Computed values

Q: What does harmonic transition-state theory on optB88-vdW//rev-vdW-DF2 give for the reaction IrO(Cp)* → IrO* + (Cp)* on Ir(211) (remark: the same calculation in rev-vdW-DF2 missed its lab check on barriers; an adsorbate's ring lies on the surface, and has nearly left its metal; no saddle, as the path falls straight to the products)?
A: The log₁₀ of the forward rate constant kf (s⁻¹) at 200 °C is 13.0, the log₁₀ of the forward rate constant kf (s⁻¹) at 300 °C is 13.1 and the log₁₀ of the forward rate constant kf (s⁻¹) at 400 °C is 13.1.

Task: estimate the PBEsol on HSE06 geometries result for the lanthanum–titanium complex (LaZr–TiZr) in monoclinic zirconium oxide (charge 0, spin 1/2, about C1 symmetry, nucleus: Zr with 7 O at 2.01 to 2.35 Å, 2.16 Å from the atom with the most spin) (remark: a lower, rearranged state exists; the isotropic part is numerically unsure by about 3 MHz; the isotropic part lacks core polarization).
Answer: ⁹¹Zr isotropic hyperfine coupling constant 7.12 MHz

Task: estimate the LAK on r2SCAN geometries result for a Ga atom (with a share of the trapped electrons; neighbours O at 1.91, 1.93 and 2.02 Å; nearest metal Ga at 2.40 Å; 1.63 Å from the defect) at an O vacancy holding one H (charge -1; as H on metal; the missing O was bonded to 3 Ga; nearest metals Ga at 1.6 Å, Ga at 1.9 Å, Ga at 2.1 Å, Ga at 3.2 Å and Ga at 3.4 Å) in am-Ga2O3 (remark: such values missed their lab check; a learned potential made the glass; metals trap two of the electrons; the sign means little, as η is near 1).
Answer: ⁷¹Ga quadrupolar coupling constant C_Q -33.6 MHz and EFG asymmetry parameter η 0.87

Q: What does DFT (r2SCAN) give for an O atom (of a hydroxyl; neighbours Zn at 2.06 Å (which has 4 O), Zn at 2.18 Å (4 O), In at 2.35 Å (6 O); H at 0.969 Å; 0.97 Å from the defect) at an O vacancy holding two H (charge +2; as one H on metal and a hydroxyl; the missing O was bonded to 3 In and 1 Zn; nearest metals In at 2.1 Å, In at 2.3 Å, Zn at 2.3 Å, In at 2.6 Å and Ga at 3.3 Å) in amorphous In-Ga-Zn oxide (In:Ga:Zn = 4:1:1) (remark: such values missed their lab check; a learned potential made the glass)?
A: The C_Q (e²qQ/h) of ¹⁷O is -6.09 MHz and the EFG asymmetry parameter η is 0.04.

Q: What does DD-r2SCAN give for the fluorine–gallium complex (FO–GaAl) in alpha-aluminium oxide (lowest-energy configuration for each charge state) (remark: its two charges lie on unlike sites or axes; not checked against measurements)?
A: The transition level ε(+/−) measured from the VBM is 7.98 eV, the pressure coefficient of ε(+1/-1) − EV is 30 meV/GPa and the pressure dependence of the (+1/-1) level depth below EC, d(EC − ET)/dP is 20 meV/GPa.

Q: What does PBEsol on rescaled r2SCAN geometries give for the bound O–vacancy pair, with the vacancy on the Nb site, in niobium diboride (NbB2) (space group P6/mmm, no. 191) (remark: not checked against measurements; the real crystal is probably full of vacancies, unlike this ideal one)?
A: The base-10 logarithm of the number of vacancies per host atom needed to bind half of the oxygen atoms at 100 °C is -21.3, the base-10 logarithm of the number of vacancies per host atom needed to bind half of the oxygen atoms at 400 °C is -12.2 and the base-10 logarithm of the number of vacancies per host atom needed to bind half of the oxygen atoms at 800 °C is -8.0.

Task: estimate the r2SCAN+rVV10 result for an O atom (bonded to C, and to Ga of the surface; accepting an H bond from O) of intact adsorbed acetylacetone (enol) on clean (110) surface of In0.5Ga0.5As (at a coverage of 0.69/nm²) (remark: the alloy is an ordered stand-in).
Answer: interatomic distance between bonded O and C atoms 1.28 Å, interatomic distance of the O-Ga bond (adsorbate to substrate) 2.08 Å, r(H···A) as hydrogen-bond acceptor from O–H 1.54 Å and perpendicular height above the outermost heavy atom of the adsorbate-free substrate 1.0 Å

Q: What does r2SCAN+rVV10 on rescaled rev-vdW-DF2 geometries give for near-surface diffusion of atomic N into the Cu(100) slab (θ_N = 5.1 nm⁻² (3 atoms/cell), least-bound atom, IS: lowest subsurface minimum at depth ≤ 2.15 Å, FS: lowest minimum at depth 2.15–4.3 Å, rest of the adlayer still adsorbed) (remark: not checked against measurements; not the effective barrier, as the route passes a lower minimum that would trap the atom)?
A: The energy of the saddle point relative to the starting site, without zero-point energy is 1.28 eV.

Task: estimate the LAK on r2SCAN geometries result for an O atom (bonded to 1 Ga and 2 Zn; 2.92 Å from the defect) at interstitial H (charge +1; as a hydroxyl; nearest metals Zn at 2.4 Å, Zn at 2.5 Å, Zn at 2.5 Å, Ga at 3.0 Å and Zn at 3.0 Å) in amorphous GaZnO_x (Ga/Zn = 1/1) (remark: such values missed their lab check; a learned potential made the glass).
Answer: C_Q (e²qQ/h) of ¹⁷O 4.49 MHz

Task: estimate the r2SCAN on r2SCAN+rVV10 geometries result for a C atom (bonded to N and 3 C; one of 2 alike) of intact adsorbed SiH2(NHtBu)2 on clean m-HfO2(-111) (at a coverage of 0.76/nm²) (remark: at best metastable, as a reacted form is lower).
Answer: Bader effective charge of carbon in the ground state 0.39 e, q_Bader(C) with the core hole (hole charge included) -0.71 e, increase in the adsorbate's Bader electron population with the core hole (an overestimate of the charge transfer) 0.15 and highest minus lowest initial-state C 1s core-level shift (CLS) among like atoms 0.09 eV

Q: What does r2SCAN on r2SCAN+rVV10 geometries give for a surface O atom (bonded to H and Si, and to Hf of the adsorbate; level with the adsorbate-free surface's top heavy atom) beside the adsorbed product of the step O-Hf(NEt2)3* + H → O-Hf(NEt2)2* + HNEt2 (earlier: Hf(NEt2)4 binds at O-H and loses NEt2 as HNEt2) on (101) surface of α-cristobalite SiO2 with a single-silanol density of 4.9 nm⁻² (at a coverage of 0.61/nm²) (remark: the product may have lower forms)?
A: The Bader effective charge of oxygen in the ground state is -1.50 e and the q_Bader(O) with the core hole (hole charge included) is -1.11 e.

Q: What does LAK on r2SCAN geometries give for a Ga atom (bonded to 4 O; 3.65 Å from the defect) at an O vacancy (charge 0; the missing O was bonded to 2 Ga and 2 Zn; nearest metals Zn at 2.1 Å, Ga at 2.2 Å, Ga at 2.2 Å, Zn at 2.3 Å and Ga at 3.5 Å) in amorphous Ga-Zn oxide (Ga:Zn = 2:1) (remark: such values missed their lab check; a learned potential made the glass)?
A: The ⁷¹Ga quadrupolar coupling constant C_Q is -12.6 MHz.

Q: What does DFT-PBEsol give for the band of the Al-Cl stretch of Cl bonded to Al (one mode per cell) at the reacting site before the step MoCl4* → MoCl3* + Cl* (earlier: MoCl5 dissociates at its bond to Cl) on clean Al(111) surface (1.1 nm² supercell) (remark: not checked against measurements)?
A: The IR band intensity per simulation cell (electric field along the surface normal) is 10 km/mol.

Task: estimate the DFT-PBEsol result for the band of the Al-O stretch of OH bonded to Al (2 modes per cell) at the reacting site after the step O-H* + HfCl4 → O-HfCl3* + HCl on AlN(10-10), with one OH on each top Al and one H on each top N (0.9 nm² cell) (remark: the product may have lower forms).
Answer: intensity-weighted band centre (harmonic) 791 cm⁻¹

Task: estimate the optB88-vdW on rev-vdW-DF2 geometries result for an ordered monolayer of the carboxylic acid C12H22O2 (R-COOH → RCOO* + ½ H2, R = undec-10-enyl) on bare Mo(110) surface (grafting density 3.58 molecules/nm², 1 per simulation cell) (remark: not checked against measurements; noisy by about 0.05 eV).
Answer: φ (uncoated substrate) 4.85 eV

Task: estimate the TASK result for O_i near the a-HfO2/a-InGa3Zn2O8 interface (depth 1.0 Å in a-InGa3Zn2O8 from interface 2, q = +2: 1 Hf, 1 In and 2 O neighbours, q = -2: 2 Hf and 1 In neighbours) (remark: one site in one model; a metastable level in HSE06; the glass itself may hold the carrier; the defect moves or rebonds away from this site; not converged with the cell's size; the same calculation in HSE06 missed its lab check).
Answer: (-1/-2) charge transition level above the VBM of amorphous InGa3Zn2O8 0.62 eV

Task: estimate the r2SCAN on HSE06 geometries result for the strontium–vacancy complex (SrHf–VO) in ordered Hf0.5Zr0.5O2 (space group Pc, no. 7) (polar orthorhombic phase, Hf and Zr in alternate (001) planes, charge +1, spin 1/2, on the O site with 2 Hf and 1 Zr at a mean 2.11 Å, about C1 symmetry, nucleus: O with 2 Zr at 2.07 to 2.09 Å, 1 O at 2.20 Å, 1 Sr at 2.65 Å and 1 Hf at 2.83 Å, with the most spin) (remark: this charge is never the stable one).
Answer: CQ(¹⁷O) -7.62 MHz and Voronoi spin population of the atom 0.461 electrons

Q: What does RPBE give for Zr substituting for Al at the Σ3 (112)[1-10] symmetric tilt grain boundary in CsCl-type RhAl (one solute atom per 0.87 nm²) (remark: not checked against measurements)?
A: The Rice-Wang change in cleavage work per impurity atom (negative when embrittling), impurity at its minimum-energy site on either cleaved surface is -0.05 eV.

Q: What does transition-state theory with Eckart tunneling on ωB97M-V//ωB97X-D3(BJ) (ωB97X-V for some structures) give for the vapor-phase ligand metathesis of WHCl4 with SiH4 giving WH2Cl3 and SiH3Cl (remark: not checked against measurements; strong spin-orbit coupling is left out)?
A: The log10 per-collision reaction probability (HPL, 100 °C) is -10.5, the log10 per-collision reaction probability (HPL, 200 °C) is -9.2, the log10 per-collision reaction probability (HPL, 300 °C) is -8.4 and the log10 per-collision reaction probability (HPL, 400 °C) is -7.8.

Task: estimate the HSE06 ΔSCF on r2SCAN+rVV10 geometries result for an O atom (bonded to H and C, and to Ti of the surface; donating an H bond to Cl) of intact adsorbed EtOH on chlorinated rutile TiO2(110), with 2.6 terminal Cl and 2.6 bridging Cl per nm² (coverage 0.87 per nm²) (remark: its lab check passed, but had no case like this).
Answer: O 1s BE (vs. E_vac of the adsorbate-free surface, one-point calibration to experiment) 539.22 eV and ΔBE(O 1s) vs. the substrate peak 2.54 eV

Task: estimate the DFT (r2SCAN) result for potassium tantalum oxide (KTaO3) (space group Pm-3m, no. 221) (cubic perovskite, [110] uniaxial-stress tensile loading, transverse and shear stresses relaxed) (remark: run without spin, though a magnetic state lies lower at the highest stress; past the first instability in r2SCAN).
Answer: transverse strain ε⊥ orthogonal to [001] and the load under an applied tensile strain of 30% -4.8 %, transverse strain ε⊥ orthogonal to [001] and the load under an applied tensile strain of 32.5% -4.7 %, transverse strain ε⊥ orthogonal to [001] and the load under an applied tensile strain of 35% -4.6 %, transverse strain ε⊥ orthogonal to [001] and the load under an applied tensile strain of 37.5% -4.6 %, transverse strain ε⊥ orthogonal to [001] and the load under an applied tensile strain of 40% -4.5 % and transverse strain ε⊥ orthogonal to [001] and the load under an applied tensile strain of 42.5% -4.6 %

Task: estimate the DFT (r2SCAN) result for substitutional N on the C site at the C-core 90° Shockley partial in carborundum (SiC) (space group F-43m, no. 216) (Burgers vector 1/6⟨112⟩, line along ⟨110⟩, glide plane (111), core structure: glide set, with the double-period reconstruction, one defect per 12.3 Å of line) (remark: this method missed its lab check in Si).
Answer: dislocation binding energy of the defect with charge +1, positive if attractive 0.46 eV

Q: What does DFT (r2SCAN) give for Cu-for-Co substitution at the Σ9 (221)[1-10] symmetric tilt grain boundary in CaF2-structured CoSi2 (area per solute atom of 1.27 nm²) (remark: not checked against measurements)?
A: The Rice-Wang change in cleavage work per impurity atom (negative when embrittling), impurity at its minimum-energy site on either cleaved surface is -0.66 eV, the ΔW_sep (solute at its lowest-energy fracture-surface site) is -0.08 J m-2 and the energy to transfer the solute from a substitutional site in bulk CoSi2 to its most stable site on either fracture surface is -0.71 eV.

Task: estimate the HSE06-D3(BJ)//r2SCAN+rVV10 with a ωB97M-V cluster correction result for the etch step (*Ge)Si(OH)3 + H(g) → *Ge• + SiH(OH)3(g) (H• breaking the last Si-Ge back bond, from the Si side) on Ge(111) with one H bonded to every outermost Ge atom (surface unit cell of 1.25 nm²) (remark: not checked against measurements).
Answer: overall reaction energy, separated reactants to separated products -1.09 eV, E(adsorbed products) − E(separated reactants) -1.40 eV and desorption energy of the volatile product 0.31 eV